HfTi2Ru [P4/mmm]; GGA-PBEsol; formation energy: -0.35 eV atom⁻¹
ordered Ba2LaAl0.5In0.5O [I4/mmm, no. 139]; MACE-MPA-0 (machine-learned potential); C44: 28.86 GPa; Poisson's ratio ν_H in the Hill approximation: 0.282; v_L (polycrystal): 3.426 km s⁻¹; polycrystalline transverse sound velocity: 1.888 km s⁻¹; Debye temperature Θ_D from the average sound velocity: 200.9 K
Ga2Te3 [Imm2, no. 44]; AFQMC; cohesion energy: 2.984 eV atom⁻¹ [measured: Ga2Te3 (F-43m): cohesive energy = 3.04 eV per atom (heats of formation)]
ScBr2I [P6_3/mmc, no. 194]; r²SCAN; volume per atom: 32.9 A^3/atom
ordered Cs0.5Rb0.5Na2CuS2 [Cmmm, no. 65]; LDA; formation energy: -0.99 eV atom⁻¹
ordered Ga0.5Al0.5P0.5Sb0.5 [Pmm2, no. 25]; AM05; calculated bandgap: 0.26 eV
Zn8SeTe7 [P3m1], -3% biaxial strain in the (10-10) plane; HSE06; lattice constant c: 27.41 Å; calculated density: 5.694 g/cc; mean nearest-neighbour (NN) spacing: 2.587 Å; minimum distance from Zn to its nearest neighbors: 2.439 Å; d_max from Zn to its first coordination shell: 2.640 Å; strain component in the direction normal to (10-10): 2.382 %
LiLaTe2 [P-3m1, no. 164]; r²SCAN; electron band mass: 0.58 m0
VW [Pm-3m], 1 + 1 superlattice; MN15-L; density of states N(E) averaged over approximately E_F ± 0.4 eV: 0.855 states/eV per atom
BaZn3O4 [Cmmm]; MACE-MPA-0 (machine-learned potential); softest optical mode frequency at q = 0 (negative if unstable): -30.00 cm^-1
NaAg3HfS4 [P-43m, no. 215]; r²SCAN; softest optical mode frequency at q = 0 (negative if unstable): 35.23 cm^-1; average high-frequency dielectric constant: 4.635; polarization-averaged long-wavelength refractive index: 2.153; birefringence (n_e − n_o): 0.000
HgGeTe [P3m1, no. 156]; rVV10; calculated bandgap: 0.00 eV
ScRh3 [P6_3/mmc, no. 194]; GGA-PBEsol; density of states N(E) averaged over approximately E_F ± 0.2 eV: 0.786 states/eV per atom; isotropic shear modulus μ (Hill approximation): 94.25 GPa; VRH Young's modulus: 245.7 GPa; C11: 346.1 GPa; C12: 146.5 GPa; C13: 125.1 GPa
Ga2Al [C2/m, no. 12]; GGA-PBEsol; density of states N(E) averaged over approximately E_F ± 0.2 eV: 0.375 states/eV per atom; mean carrier speed at the Fermi energy: 12.32 10⁵ m/s; direction-averaged Drude plasma frequency: 10.71 eV; (ρλ)_avg over directions: 6.332 10⁻¹⁶ Ω m²
half-Heusler ScRhTe, (001) in-plane biaxial strain of +2.25%, no out-of-plane cell relaxation; LDA (remark: doubtful: the gap is so narrow that the bands may be crossed or inverted); calculated bandgap: 0.10 eV
C49-TiSi2; PET-OMat-S (machine-learned potential) (remark: without LO-TO splitting); highest-frequency Γ mode without LO–TO splitting: 447 cm^-1
CsK3AuCl3 [Pm-3m, no. 221]; r²SCAN (remark: doubtful); reciprocal of the direction-averaged inverse hole effective mass: 5.800 m0
SrAuP [P-6m2, no. 187]; r²SCAN; softest optical mode frequency at q = 0 (negative if unstable): 47.34 cm^-1
Pt2CuIn [I4/mmm, no. 139]; r²SCAN; bulk resistivity at room temperature: 3.6 μΩ·cm
ZrNbAs [I4/mmm, no. 139], under biaxial strain of +1.6% in the (001) plane; PET-OMAD-S (machine-learned potential); softest optical mode frequency at q = 0 (negative if unstable): 97.73 cm^-1
Ni7Ge [Fm-3m], +3.6% biaxial strain in the (001) plane; MS1; density of states N(E) averaged over approximately E_F ± 0.2 eV: 0.852 states/eV per atom; spin polarization around the Fermi energy: -56.49 %; largest local magnetic moment (spin contribution): 0.939 Bohr magnetons
Cs2AgRhH6 [P-3m1, no. 164]; OFR2; formation energy: -0.29 eV atom⁻¹
Cd2Sn2As2BiSb [C2, no. 5], P = 0.5 GPa; GGA-PBEsol; volume per atom: 31.2 A^3/atom
FeCu2Ga4 [I4/mmm, no. 139], under biaxial strain of -1% in the (100) plane; MACE-MPA-0 (machine-learned potential); volume per atom: 14.3 A^3/atom
Lu10PN [P2/m, no. 10]; GGA-PBEsol; incompressibility: 56 GPa
TiSi2S6 [P-31m, no. 162]; vdW-DF2 (remark: without LO-TO splitting); highest-frequency Γ mode without LO–TO splitting: 348 cm^-1
LaMn2Ge2N [Cmmm, no. 65], under biaxial strain of +1% in the (001) plane; GGA-PBEsol; volume per atom: 14.9 A^3/atom
ordered Mg0.5Zn0.5Se0.375S0.625 [P1, no. 1]; PET-OMat-S+D3(BJ) (machine-learned potential); polycrystalline transverse sound velocity: 2.455 km s⁻¹; Debye temperature Θ_D from the average sound velocity: 292.8 K
Li2HgSiS3Se [Cm, no. 8]; SevenNet-0 (machine-learned potential); softest optical mode frequency at q = 0 (negative if unstable): 44.21 cm^-1
MgScNO [P4/mmm, no. 123], P = 7.5 GPa; HSEsol; volume per atom: 10.0 A^3/atom
AgCdInSe3 [Cm]; GGA-PBEsol; isotropic shear modulus μ (Hill approximation): 14.30 GPa; VRH Young's modulus: 39.35 GPa; Poisson's ratio ν_H in the Hill approximation: 0.376; v_L (polycrystal): 3.540 km s⁻¹; polycrystalline transverse sound velocity: 1.579 km s⁻¹; Debye temperature Θ_D from the average sound velocity: 175.5 K
Sn2HfO4 [P4_2/mbc, no. 135], in the Sn2TiO4 lattice; r²SCAN; softest optical mode frequency at q = 0 (negative if unstable): 24.94 cm^-1